{"formula": "SnAu2SbBi2", "sg": "Cm", "xc": "PET-OMAD-S (machine-learned potential)", "remark": "doubtful", "wavenumber of the lowest-lying optical phonon at the Brillouin zone centre (negative if imaginary) [cm^-1]": 29.99}
{"formula": "Co2RhSc3", "sg": "I4/mmm, No. 139", "case": "I4/mmm ordering, 56% unlike pairs", "xc": "rMS-RPBEl", "net magnetic moment μ [Bohr magnetons per atom]": 0.12}